DFT results

At the HSE level, an Al atom (bonded to 1 H at 1.69 Å and 4 O at 1.80 to 1.88 Å; bonded to the added H; 1.7 Å into the amorphous Al2O3 from the interface at the Ga face (0001) of Al0.25Ga0.75N) at interstitial H (charge -1; 0.3 Å into the amorphous Al2O3 from the interface at the Ga face (0001) of Al0.25Ga0.75N) in a stack of Al2O3/Al0.25Ga0.75N(0001) interface (remark: one small model of the interface; the glass has partly ordered) shows a q_Al (IAO, ground state) of 1.28 e.
According to HSE06 on HSE06+D3(BJ) geometries, an Al atom (bonded to 3 O at 1.68 to 1.81 Å and 1 S at 2.41 Å; bonded to the added S; 2.0 Å into the amorphous Al2O3 from the interface) at S on O's site (charge +2; 0.6 Å into the amorphous Al2O3 from the interface) in a stack of a-Al2O3/ML-MoS2 (remark: one small model of the interface; includes a wider rearrangement of the stack; atoms move off their sites) has a q_Al (IAO, ground state) of 1.25 e.
At the HSE level, an Al atom (bonded to 1 H at 1.64 Å and 4 O at 1.82 to 1.92 Å; bonded to the added H; 2.5 Å into the amorphous Al2O3 from the interface) at interstitial H (charge -1; 3.1 Å into the amorphous Al2O3 from the interface) in a stack of amorphous ZrO2 on amorphous Al2O3 (remark: one small model of the interface; includes a wider rearrangement of the stack) shows a q_Al (IAO, ground state) of 1.11 e.
According to HSE, an Al atom (bonded to 1 H at 1.69 Å and 3 O at 1.77 to 1.78 Å; bonded to the added H; 0.5 Å into the amorphous Al2O3 from the interface) at an O vacancy with added 2 H (charge +2; 0.6 Å into the amorphous Al2O3 from the interface) in a stack of a-Al2O3/(-201) β-Ga2O3 heterostructure (remark: one small model of the interface; the glass has partly ordered; atoms move off their sites) has a q_Al (IAO, ground state) of 1.22 e.